First-principles data

With HSE06, we obtain for YSc2N3 (P-3m1) a calculated electronic band gap of 0.91 eV.
Calculations on As1 Ba1 Cd1 F1 (P4/nmm) with DD-r2SCANH with spin-orbit coupling yield a calculated electronic band gap of 1.88 eV.